DFT results

At the r2SCAN meta-GGA level, the (10-10) surface plane of HfNi₃Ge₂ [P6₃/mmc, #194] (10.5 Å thick film) shows a density of states within about 0.2 eV of the Fermi level of 0.563 states/eV per atom.
At the HSE06 hybrid DFT level, a thin (010)-oriented layer of NbMo₄ (parent-cubic {110} orientation, thickness of about 9 Å, with replacement of the outermost molybdenum by tungsten) shows a density of states within about 0.2 eV of the Fermi level of 0.563 states/eV per atom.